Computed values

When γ-dicalcium silicate(100) surface is calculated with band alignment (HSE06, as a correction to r2SCAN), the HSE06 conduction band offset relative to cubic SiC is 4.76 eV, the HSE06 valence band offset (hole barrier) from cubic SiC is -1.06 eV and the minimum band offset relative to cubic SiC at the most stable surface (HSE06) is -1.06 eV.